Relaxed structures from a DFT study of these cases:
- an O vacancy with added S near the interface of amorphous Al2O3 on β-Ga2O3(-201)
- an O vacancy near the interface of amorphous Al2O3 on β-Ga2O3(-201)

They can include metastable forms and reference structures, such as a clean host or a free molecule. Learned potentials proposed many of the starting structures, and made any amorphous part.

A periodic cell (Al48Ga60O161S, charge +6), relaxed in HSE06:
270
Lattice="10.5862 0 0 0.3246 10.5813 0 0 0 25.3893" pbc="T T T"
Al 0.446 9.926 0.035
Ga 5.973 8.661 0.16
Ga 9.895 2.23 0.347
Ga 3.699 6.624 0.257
Ga 7.819 0.136 0.4
Ga 1.712 4.198 0.483
O 3.398 4.83 0.817
O 5.459 6.925 0.792
O 7.642 9.049 0.999
O 9.589 0.454 1.149
O 1 2.628 1.075
O 6.227 4.003 1.139
O 0.415 5.474 1.066
O 8.407 6.106 1.15
O 4.784 9.952 1.085
O 6.678 1.436 1.228
O 3.917 1.904 1.236
O 2.622 7.686 1.268
O 10.498 8.481 1.291
O 1.855 10.42 1.299
O 8.836 3.383 1.364
Ga 6.494 5.862 1.99
Ga 4.375 3.742 2.067
Ga 3.224 9.269 2.139
Ga 2.101 1.581 2.219
Ga 1.054 7.178 2.215
Ga 8.72 8.01 2.169
Ga 5.091 0.79 2.397
Ga 7.305 2.891 2.442
Ga 9.412 4.932 2.454
Ga 10.866 10.101 2.609
O 2.788 3.193 3.136
O 4.976 5.288 3.101
O 7.154 7.345 3.124
O 9.927 6.698 3.231
O 3.347 0.37 3.269
O 5.551 2.506 3.307
O 7.707 4.613 3.328
O 2.09 6.027 3.401
O 4.306 8.19 3.388
O 1.515 8.818 3.373
O 9.291 9.436 3.438
O 0.653 1.053 3.481
O 6.483 10.258 3.479
O 8.35 1.774 3.585
O 10.537 3.923 3.562
Ga 3.812 6.486 3.867
Ga 6.017 8.53 3.933
Ga 1.683 4.348 4.009
Ga 7.826 0.1 4.096
Ga 10.041 2.252 4.109
Ga 3.259 0.499 5.103
Ga 5.457 2.618 5.14
Ga 9.815 6.846 5.08
Ga 7.63 4.735 5.152
Ga 1.44 8.928 5.191
O 4.939 0.957 5.72
O 9.306 5.197 5.744
O 0.884 7.277 5.734
O 3.102 9.438 5.742
O 7.123 3.079 5.772
O 3.712 6.588 5.795
O 5.918 8.706 5.833
O 4.301 3.798 5.904
O 1.537 4.462 5.889
O 6.489 5.932 5.897
O 8.688 8.021 5.922
O 7.755 0.249 5.955
O 2.141 1.676 5.951
O 9.937 2.368 5.978
O 10.881 10.124 5.994
Ga 4.907 5.372 6.803
Ga 7.109 7.477 6.839
Ga 4.158 8.333 6.833
Ga 0.585 1.106 6.915
Ga 2.75 3.228 6.872
Ga 10.366 4.115 6.929
Ga 1.959 6.213 6.862
Ga 9.298 9.557 6.899
Ga 6.32 10.46 6.892
Ga 8.183 1.994 6.95
O 5.336 7.116 7.85
O 3.159 4.989 7.873
O 2.602 7.748 7.914
O 7.526 9.219 7.904
O 9.393 0.754 7.962
O 6.633 1.41 8.006
O 1.011 2.876 7.951
O 8.818 3.525 8.035
O 0.423 5.629 7.989
O 4.799 9.852 7.962
O 3.763 2.209 8.232
O 5.917 4.359 8.178
O 8.108 6.449 8.208
O 10.296 8.532 8.248
O 1.597 0.087 8.261
Ga 7.629 4.757 8.633
Ga 3.331 0.489 8.678
Ga 5.478 2.654 8.652
Ga 9.829 6.826 8.682
Ga 1.448 8.943 8.665
Ga 5.201 7.292 9.645
Ga 3.031 5.129 9.671
Ga 7.407 9.357 9.71
Ga 9.309 0.844 9.763
Ga 0.985 2.966 9.761
O 4.658 5.665 10.303
O 6.856 7.723 10.331
O 0.351 1.38 10.45
O 9.044 9.815 10.418
O 2.612 3.502 10.452
O 1.94 6.338 10.521
O 4.034 8.402 10.515
O 6.195 10.504 10.533
O 3.255 0.647 10.636
O 5.474 2.855 10.576
O 10.421 4.209 10.563
O 7.565 4.814 10.61
O 1.296 9.081 10.569
O 8.139 2.006 10.697
O 9.675 6.886 10.653
Ga 8.885 3.576 11.322
Ga 5.74 4.658 11.366
Ga 6.509 1.375 11.465
Ga 0.467 5.755 11.47
Ga 2.513 7.861 11.514
Ga 4.677 9.849 11.475
Ga 1.428 0.264 11.569
Ga 3.662 2.375 11.603
Ga 7.873 6.722 11.56
Ga 10.113 8.717 11.562
O 6.301 6.122 12.493
O 2.083 1.834 12.63
O 0.75 7.458 12.597
O 8.551 8.152 12.645
O 2.924 9.597 12.584
O 10.773 10.234 12.601
O 5.069 1.633 12.744
O 4.397 4.007 12.712
O 7.51 0.444 12.827
O 9.762 2.618 12.825
O 1.355 4.734 12.83
O 8.974 5.152 12.793
O 5.693 8.962 12.81
O 3.47 6.875 12.929
Ga 9.239 0.891 13.142
Ga 0.9 3.028 13.331
O 7.224 3.634 13.329
Ga 3.068 5.154 13.392
Ga 5.191 7.305 13.386
Ga 7.385 9.347 13.445
Al 5.581 2.984 13.899
S 8.351 4.492 14.025
Al 0.725 7.58 14.316
Al 2.788 9.748 14.325
O 7.707 5.644 14.753
O 1.315 0.312 15.04
O 9.101 0.804 15.011
O 4.382 9.951 14.966
O 6.143 1.683 15.096
O 2.142 8.288 15.136
O 5.328 4.262 15.16
O 2.845 4.911 15.175
O 0.787 3.127 15.267
O 0.346 6.097 15.259
O 5.373 7.233 15.286
O 7.155 9.357 15.283
O 10.154 8.594 15.354
Al 4.666 0.897 15.581
O 3.456 2.196 15.568
Al 6.176 5.701 15.694
Al 7.587 1.107 15.933
Al 10.67 10.378 15.873
Al 1.778 1.671 16.133
Al 3.931 3.828 16.222
Al 1.341 4.791 16.172
Al 5.212 8.905 16.309
Al 9.812 2.926 16.378
Al 10.211 7.153 16.459
O 8.062 2.705 16.691
Al 7.894 8.87 16.801
O 10.623 1.48 16.951
Al 2.068 8.506 16.957
O 5.077 0.152 17.088
O 10.454 4.345 17.249
O 6.711 5.317 17.288
O 8.74 7.301 17.314
O 8.356 10.535 17.261
O 2.599 4.282 17.446
O 3.676 8.945 17.389
O 0.793 9.67 17.37
O 1.038 7.132 17.515
O 6.417 8.354 17.606
O 2.315 1 17.686
O 5.022 3.537 17.718
Al 6.91 3.496 17.996
Al 3.695 0.041 18.186
Al 7.863 6.059 18.33
Al 0.562 0.552 18.46
Al 3.772 4.211 18.791
O 8.37 4.426 18.866
Al 7.868 0.632 18.962
O 6.705 1.98 19.043
Al 10.139 4.24 19.029
Al 0.615 7.411 19.237
O 9.524 0.941 19.415
Al 6.523 8.45 19.386
O 4.171 5.658 19.688
O 10.67 5.805 19.717
O 4.334 0.513 19.766
O 7.446 6.944 19.762
O 2.158 7.966 19.804
O 4.828 8.511 19.84
O 7.699 9.71 19.79
O 0.476 3.004 19.863
O 1.256 0.176 19.993
O 3.464 3.003 20.009
O 10.299 8.664 19.982
Al 5.222 2.126 20.255
Al 3.66 7.246 20.27
Al 1.944 3.127 20.868
O 5.821 3.738 20.916
Al 10.576 1.352 20.959
Al 1.282 9.259 20.998
Al 4.381 9.866 20.996
Al 9.052 9.434 21.097
Al 5.021 5.291 21.385
Al 7.965 6.449 21.448
Al 0.282 5.757 21.512
O 1.671 4.675 21.745
O 9.186 5.173 21.836
O 5.448 1.472 21.928
O 4.101 6.856 21.902
O 2.904 9.483 21.908
O 10.554 10.295 21.869
O 1.542 1.858 21.968
O 8.645 7.955 22.028
O 6.39 6.236 22.08
O 0.854 7.316 22.054
O 5.611 9.321 22.114
O 9.444 2.193 22.164
O 8.165 10.574 22.266
O 4.286 4.356 22.741
Al 6.2 0.093 22.786
Al 5.609 3.112 22.77
Al 8.856 3.682 22.925
Al 5.492 7.647 22.901
Al 2.681 4.75 23.239
Al 9.24 0.672 23.252
O 7.173 3.692 23.482
Al 1.747 1.724 23.713
Al 3.107 9.414 23.703
Al 0.999 7.352 23.8
Al 8.628 8.2 23.821
O 6.915 7.914 24.032
O 3.068 0.547 24.129
O 2.075 3.398 24.177
O 2.241 6.144 24.232
O 4.295 8.184 24.233
O 0.228 1.018 24.325
O 9.887 6.973 24.272
O 1.506 8.949 24.283
O 5.284 2.383 24.385
O 9.776 4.102 24.371
O 9.414 9.704 24.364
O 6.25 10.492 24.517
O 8.271 1.657 24.629
Al 6.818 2.861 25.148
Al 4.518 0.958 25.163
Al 9.594 5.575 25.309

A periodic cell (Al48Ga60O161S, charge +5, net moment 1 μB), relaxed in HSE06:
270
Lattice="10.5862 0 0 0.3246 10.5813 0 0 0 25.3893" pbc="T T T"
Al 0.462 9.934 0.042
Ga 5.973 8.675 0.152
Ga 3.7 6.632 0.261
Ga 7.828 0.148 0.418
Ga 9.894 2.242 0.351
Ga 1.712 4.21 0.471
O 3.396 4.837 0.82
O 5.462 6.935 0.79
O 7.641 9.06 1
O 1.004 2.639 1.064
O 6.222 4.014 1.146
O 0.419 5.484 1.069
O 4.779 9.958 1.09
O 9.597 0.466 1.155
O 6.671 1.445 1.232
O 3.909 1.912 1.238
O 8.411 6.119 1.156
O 2.62 7.689 1.278
O 10.498 8.489 1.303
O 1.854 10.425 1.309
O 8.827 3.393 1.37
Ga 6.481 5.873 2.006
Ga 4.362 3.752 2.081
Ga 2.09 1.591 2.227
Ga 1.05 7.186 2.234
Ga 8.711 8.019 2.179
Ga 3.221 9.274 2.152
Ga 5.076 0.797 2.408
Ga 7.29 2.902 2.454
Ga 9.399 4.944 2.469
Ga 10.857 10.106 2.622
O 2.772 3.205 3.148
O 4.959 5.302 3.114
O 7.14 7.358 3.134
O 9.914 6.709 3.249
O 3.328 0.378 3.28
O 5.53 2.519 3.315
O 7.69 4.629 3.339
O 2.081 6.032 3.421
O 4.295 8.192 3.405
O 1.501 8.823 3.392
O 9.273 9.449 3.438
O 0.637 1.068 3.48
O 6.467 10.26 3.485
O 8.336 1.778 3.584
O 10.528 3.928 3.568
Ga 3.798 6.493 3.909
Ga 1.669 4.356 4.039
Ga 6.001 8.537 3.964
Ga 7.807 0.108 4.112
Ga 10.022 2.261 4.124
Ga 3.214 0.509 5.121
Ga 9.784 6.862 5.106
Ga 5.409 2.637 5.157
Ga 7.59 4.757 5.17
Ga 1.41 8.93 5.217
O 4.901 0.964 5.711
O 9.275 5.207 5.746
O 7.086 3.091 5.76
O 3.681 6.599 5.833
O 0.859 7.276 5.756
O 3.074 9.44 5.756
O 4.254 3.817 5.929
O 1.508 4.476 5.921
O 6.45 5.948 5.932
O 8.647 8.037 5.938
O 5.883 8.711 5.862
O 7.714 0.255 5.962
O 2.088 1.689 5.959
O 9.896 2.378 5.986
O 10.837 10.132 5.987
Ga 0.534 1.111 6.933
Ga 2.7 3.236 6.912
Ga 4.868 5.383 6.855
Ga 1.921 6.222 6.921
Ga 7.073 7.497 6.884
Ga 4.119 8.345 6.882
Ga 9.259 9.571 6.924
Ga 6.276 10.475 6.91
Ga 8.133 2.009 6.962
Ga 10.321 4.128 6.952
O 3.126 5.012 7.946
O 5.29 7.123 7.912
O 7.48 9.241 7.942
O 9.345 0.75 7.957
O 6.571 1.432 7.98
O 0.947 2.887 7.976
O 8.766 3.55 8.024
O 0.374 5.64 8.022
O 2.559 7.762 7.953
O 4.75 9.873 7.974
O 3.703 2.203 8.217
O 5.879 4.357 8.196
O 8.076 6.47 8.226
O 1.54 0.079 8.262
O 10.263 8.533 8.26
Ga 3.266 0.495 8.702
Ga 5.413 2.652 8.674
Ga 7.585 4.779 8.655
Ga 9.789 6.84 8.737
Ga 1.403 8.947 8.72
Ga 5.147 7.276 9.724
Ga 9.258 0.816 9.767
Ga 0.872 3.006 9.796
Ga 3.034 5.133 9.768
Ga 7.339 9.402 9.759
O 0.286 1.38 10.448
O 4.677 5.634 10.429
O 6.806 7.749 10.369
O 9.014 9.784 10.438
O 5.31 2.824 10.55
O 2.514 3.51 10.464
O 3.156 0.635 10.623
O 8.066 1.995 10.568
O 7.56 4.893 10.604
O 1.92 6.345 10.632
O 4.012 8.425 10.588
O 1.246 9.073 10.62
O 6.175 10.565 10.598
O 10.321 4.219 10.652
O 9.647 6.902 10.698
Ga 8.724 3.53 11.332
Ga 6.459 1.509 11.543
Ga 5.784 4.548 11.496
Ga 4.646 9.935 11.538
Ga 1.363 0.272 11.584
Ga 3.554 2.369 11.605
Ga 0.418 5.77 11.557
Ga 7.824 6.742 11.557
Ga 2.486 7.892 11.607
Ga 10.076 8.72 11.633
O 1.97 1.826 12.616
O 6.849 3.285 12.615
O 6.368 6.071 12.644
O 2.875 9.614 12.617
O 10.714 10.271 12.642
O 4.845 1.48 12.746
O 0.635 7.504 12.75
O 8.497 8.148 12.693
O 7.5 0.481 12.848
O 9.652 2.684 12.844
O 4.233 3.955 12.764
O 5.673 8.963 12.824
O 1.3 4.743 12.909
O 9.008 5.234 12.914
O 3.471 6.889 12.984
Ga 9.21 0.939 13.205
Ga 0.836 3.026 13.361
Ga 5.203 7.298 13.384
Ga 7.35 9.395 13.423
Ga 3.002 5.185 13.453
Al 5.523 2.932 13.777
S 8.525 4.492 14.111
Al 2.739 9.724 14.359
Al 0.433 7.727 14.51
O 6.127 1.699 15.014
O 4.364 9.931 14.96
O 1.285 0.269 15.12
O 9.148 1.044 15.094
O 5.418 4.264 15.1
O 8.094 5.649 15.147
O 2.003 8.302 15.144
O 0.721 2.953 15.228
O 2.925 5.063 15.281
O 0.312 6.122 15.277
O 5.538 7.261 15.267
O 7.198 9.543 15.29
O 9.846 8.816 15.426
Al 4.645 0.907 15.486
O 3.451 2.226 15.555
Al 6.239 5.695 15.689
Al 7.493 0.995 15.916
Al 10.627 10.394 16.014
Al 1.776 1.677 16.13
Al 9.776 2.691 16.218
Al 3.973 3.834 16.205
Al 9.552 5.854 16.295
Al 5.407 8.958 16.27
Al 1.611 5.353 16.468
Al 8.277 8.783 16.596
O 8.023 2.655 16.707
Al 2.168 8.437 16.933
O 5.167 0.204 17.016
O 0.069 1.428 17.062
O 10.282 4.417 17.122
O 8.536 10.496 17.232
O 6.686 5.321 17.316
O 8.903 7.064 17.347
O 3.799 8.934 17.328
O 2.644 4.285 17.505
O 1.461 6.879 17.466
O 6.689 8.375 17.509
O 0.86 9.539 17.452
O 2.367 0.962 17.672
O 5.053 3.498 17.698
Al 6.926 3.448 17.988
Al 3.78 0.029 18.123
Al 7.795 6.071 18.408
Al 0.654 0.47 18.496
Al 3.84 4.185 18.807
Al 7.949 0.611 18.922
O 8.336 4.423 18.89
O 6.752 1.943 19.047
Al 10.102 4.239 19.005
Al 0.649 7.42 19.023
Al 6.599 8.501 19.294
O 9.583 0.887 19.458
O 10.686 5.819 19.622
O 4.388 0.496 19.727
O 4.253 5.646 19.665
O 0.49 3.029 19.806
O 7.43 6.982 19.808
O 2.172 7.926 19.775
O 4.89 8.511 19.763
O 7.745 9.734 19.792
O 10.33 8.599 19.947
O 1.311 0.129 20.04
O 3.49 2.987 20.018
Al 3.711 7.242 20.198
Al 5.266 2.096 20.253
Al 1.943 3.146 20.829
O 5.845 3.728 20.905
Al 10.613 1.299 20.974
Al 1.298 9.155 20.997
Al 4.402 9.839 20.951
Al 9.091 9.428 21.071
Al 5.058 5.296 21.375
Al 0.319 5.82 21.42
Al 7.985 6.465 21.472
O 1.686 4.708 21.701
O 9.233 5.192 21.803
O 4.147 6.874 21.845
O 5.47 1.468 21.932
O 2.941 9.451 21.893
O 10.578 10.255 21.875
O 1.549 1.886 21.951
O 0.887 7.358 22.046
O 8.68 7.963 22.033
O 6.423 6.212 22.122
O 5.63 9.316 22.085
O 9.471 2.183 22.164
O 8.186 10.557 22.278
O 4.298 4.366 22.724
Al 6.215 0.079 22.776
Al 5.625 3.113 22.763
Al 8.888 3.69 22.906
Al 5.511 7.653 22.885
Al 2.686 4.76 23.208
Al 9.252 0.664 23.255
O 7.199 3.685 23.468
Al 1.752 1.736 23.698
Al 3.124 9.42 23.684
Al 1.01 7.362 23.798
Al 8.646 8.22 23.819
O 6.931 7.937 24.025
O 3.072 0.559 24.116
O 2.075 3.415 24.157
O 2.255 6.151 24.215
O 4.309 8.185 24.22
O 0.24 1.025 24.322
O 9.9 6.984 24.272
O 1.527 8.956 24.289
O 5.29 2.403 24.386
O 9.776 4.114 24.373
O 9.434 9.711 24.381
O 6.237 10.499 24.507
O 8.277 1.657 24.639
Al 6.828 2.873 25.15
Al 4.52 0.974 25.159
Al 9.599 5.589 25.314

A periodic cell (Al48Ga60O161S, charge +4), relaxed in HSE06:
270
Lattice="10.5862 0 0 0.3246 10.5813 0 0 0 25.3893" pbc="T T T"
Al 0.463 9.94 0.041
Ga 5.969 8.679 0.146
Ga 3.694 6.633 0.267
Ga 7.823 0.152 0.414
Ga 9.888 2.244 0.351
Ga 1.708 4.212 0.474
O 3.391 4.838 0.824
O 5.458 6.934 0.783
O 7.637 9.063 0.996
O 0.999 2.639 1.061
O 6.215 4.018 1.15
O 0.419 5.489 1.068
O 4.777 9.96 1.091
O 9.594 0.467 1.151
O 6.665 1.447 1.231
O 3.906 1.914 1.239
O 8.408 6.12 1.155
O 2.614 7.692 1.28
O 10.494 8.491 1.303
O 1.85 10.425 1.31
O 8.812 3.393 1.363
Ga 6.469 5.873 2.01
Ga 4.354 3.75 2.087
Ga 2.08 1.59 2.23
Ga 1.043 7.187 2.242
Ga 8.702 8.02 2.179
Ga 3.216 9.274 2.157
Ga 5.067 0.793 2.413
Ga 7.279 2.898 2.46
Ga 9.385 4.945 2.472
Ga 10.848 10.103 2.623
O 2.76 3.204 3.146
O 4.948 5.303 3.115
O 7.128 7.358 3.129
O 9.903 6.707 3.25
O 3.318 0.376 3.283
O 5.517 2.515 3.318
O 7.678 4.626 3.34
O 2.074 6.025 3.419
O 4.289 8.185 3.403
O 1.491 8.822 3.396
O 9.261 9.449 3.434
O 0.625 1.067 3.475
O 6.461 10.253 3.483
O 8.329 1.768 3.579
O 10.519 3.919 3.557
Ga 3.788 6.49 3.923
Ga 1.656 4.353 4.045
Ga 5.992 8.532 3.976
Ga 7.797 0.103 4.123
Ga 10.012 2.256 4.132
Ga 3.195 0.501 5.131
Ga 9.765 6.855 5.114
Ga 5.387 2.628 5.166
Ga 7.571 4.747 5.179
Ga 1.392 8.923 5.227
O 4.888 0.949 5.704
O 7.072 3.074 5.747
O 9.264 5.192 5.732
O 0.847 7.262 5.747
O 3.063 9.424 5.749
O 3.666 6.59 5.838
O 4.228 3.81 5.926
O 1.487 4.466 5.92
O 6.427 5.941 5.926
O 8.624 8.032 5.934
O 5.869 8.7 5.867
O 7.697 0.242 5.968
O 2.06 1.682 5.954
O 9.877 2.365 5.986
O 10.814 10.123 5.99
Ga 0.511 1.102 6.949
Ga 2.672 3.228 6.921
Ga 4.848 5.371 6.868
Ga 1.897 6.211 6.932
Ga 7.057 7.481 6.898
Ga 4.1 8.334 6.897
Ga 9.24 9.558 6.943
Ga 6.258 10.463 6.924
Ga 8.111 1.998 6.97
Ga 10.297 4.116 6.963
O 5.275 7.11 7.92
O 2.534 7.753 7.947
O 9.323 0.738 7.968
O 6.546 1.424 7.973
O 0.918 2.875 7.987
O 8.737 3.541 8.004
O 3.099 4.999 7.952
O 0.351 5.629 8.017
O 7.461 9.223 7.955
O 4.726 9.865 7.97
O 1.525 0.056 8.249
O 3.68 2.18 8.193
O 5.865 4.336 8.181
O 8.069 6.444 8.211
O 10.247 8.506 8.256
Ga 3.243 0.483 8.714
Ga 5.38 2.639 8.673
Ga 7.566 4.76 8.677
Ga 1.38 8.932 8.731
Ga 9.771 6.818 8.769
Ga 5.143 7.24 9.744
Ga 9.23 0.821 9.788
Ga 0.824 2.996 9.821
Ga 2.979 5.114 9.785
Ga 7.332 9.358 9.786
O 0.283 1.343 10.439
O 4.638 5.601 10.417
O 6.806 7.701 10.388
O 9.008 9.767 10.435
O 5.252 2.784 10.531
O 2.486 3.476 10.462
O 3.148 0.609 10.621
O 8.065 2.003 10.589
O 7.508 4.886 10.588
O 1.856 6.308 10.648
O 3.983 8.39 10.576
O 1.231 9.053 10.619
O 6.165 10.536 10.602
O 10.266 4.189 10.667
O 9.628 6.883 10.705
Ga 6.448 1.493 11.545
Ga 8.657 3.556 11.458
Ga 5.749 4.52 11.483
Ga 4.628 9.894 11.528
Ga 1.349 0.25 11.588
Ga 3.546 2.346 11.62
Ga 0.348 5.723 11.623
Ga 7.819 6.669 11.613
Ga 2.451 7.853 11.609
Ga 10.056 8.694 11.637
O 6.819 3.226 12.525
O 1.964 1.797 12.617
O 2.871 9.597 12.608
O 10.706 10.242 12.649
O 6.322 6.034 12.652
O 8.49 8.117 12.689
O 4.839 1.466 12.78
O 4.231 3.938 12.765
O 0.634 7.502 12.754
O 5.654 8.924 12.806
O 7.49 0.435 12.851
O 9.664 2.639 12.881
O 1.312 4.709 12.917
O 9.029 5.164 12.859
O 3.447 6.868 12.974
Ga 9.195 0.906 13.21
Ga 0.836 3.003 13.374
Ga 5.174 7.272 13.398
Ga 7.332 9.348 13.419
Ga 3.002 5.165 13.463
Al 5.568 2.938 13.771
S 8.596 4.464 14.214
Al 2.769 9.747 14.348
Al 0.458 7.763 14.51
O 4.394 9.935 14.946
O 6.195 1.698 15.013
O 1.321 0.295 15.116
O 9.177 1.072 15.095
O 5.444 4.247 15.098
O 8.089 5.779 15.123
O 2.031 8.335 15.139
O 0.82 2.973 15.241
O 2.955 5.071 15.291
O 0.378 6.18 15.295
O 5.476 7.217 15.277
O 7.154 9.361 15.269
O 9.874 8.867 15.411
Al 4.704 0.9 15.459
O 3.512 2.222 15.57
Al 6.294 5.687 15.641
Al 7.575 1.142 15.961
Al 10.661 10.435 15.997
Al 1.828 1.694 16.13
Al 9.852 2.799 16.191
Al 4.006 3.847 16.203
Al 9.55 5.84 16.197
Al 5.455 8.93 16.237
Al 1.636 5.383 16.473
Al 8.297 8.779 16.562
O 8.089 2.726 16.737
Al 2.2 8.464 16.922
O 5.207 0.202 16.999
O 0.09 1.471 17.051
O 10.337 4.46 17.124
O 8.502 10.523 17.205
O 6.719 5.329 17.296
O 8.971 7.071 17.315
O 3.831 8.95 17.324
O 0.884 9.568 17.444
O 2.665 4.297 17.509
O 1.53 6.909 17.484
O 6.721 8.347 17.52
O 2.394 0.975 17.678
O 5.08 3.522 17.715
Al 6.957 3.507 18.001
Al 3.82 0.04 18.093
Al 7.831 6.122 18.359
Al 0.676 0.503 18.479
Al 3.854 4.202 18.806
Al 7.951 0.626 18.906
O 8.365 4.473 18.894
O 6.774 1.975 19.045
Al 10.128 4.277 18.987
Al 0.671 7.446 19.006
Al 6.617 8.508 19.286
O 9.584 0.901 19.446
O 10.721 5.846 19.624
O 4.41 0.509 19.713
O 4.26 5.66 19.677
O 0.494 3.054 19.808
O 7.461 6.996 19.791
O 2.185 7.957 19.792
O 4.91 8.518 19.77
O 7.752 9.753 19.788
O 10.346 8.619 19.943
O 1.31 0.165 20.037
O 3.504 3.005 20.024
Al 5.282 2.113 20.241
Al 3.72 7.258 20.198
Al 1.951 3.162 20.824
O 5.857 3.743 20.915
Al 4.416 9.857 20.938
Al 10.613 1.323 20.958
Al 1.308 9.185 20.984
Al 9.101 9.443 21.058
Al 5.066 5.312 21.375
Al 0.335 5.838 21.414
Al 8 6.477 21.448
O 1.699 4.722 21.705
O 9.248 5.21 21.805
O 4.153 6.891 21.85
O 5.479 1.484 21.926
O 2.952 9.482 21.888
O 10.583 10.275 21.87
O 1.55 1.907 21.951
O 8.689 7.977 22.023
O 6.436 6.233 22.105
O 0.895 7.371 22.053
O 5.634 9.335 22.086
O 9.473 2.198 22.162
O 8.192 10.567 22.278
O 4.312 4.386 22.733
Al 6.221 0.096 22.774
Al 5.634 3.128 22.76
Al 8.896 3.709 22.901
Al 5.519 7.669 22.877
Al 9.259 0.674 23.248
Al 2.695 4.772 23.21
O 7.207 3.699 23.472
Al 1.753 1.75 23.695
Al 3.132 9.437 23.677
Al 1.017 7.374 23.799
Al 8.652 8.229 23.806
O 6.937 7.946 24.021
O 3.076 0.575 24.118
O 2.08 3.427 24.159
O 2.265 6.164 24.219
O 4.32 8.206 24.217
O 0.243 1.035 24.32
O 9.905 6.995 24.274
O 1.536 8.969 24.289
O 5.299 2.413 24.385
O 9.78 4.124 24.374
O 9.44 9.717 24.376
O 6.241 10.51 24.506
O 8.277 1.661 24.637
Al 4.526 0.986 25.16
Al 6.836 2.884 25.153
Al 9.602 5.599 25.314
